First-principles data

Task: estimate the r2SCAN meta-GGA result for Hf2Re3Os (Ama2).
Answer: net magnetic moment 0.0 μB per atom

Q: What does r2SCAN meta-GGA give for Al2Si4O9F4 (C2)?
A: The net magnetic moment is 0.0 μB per atom.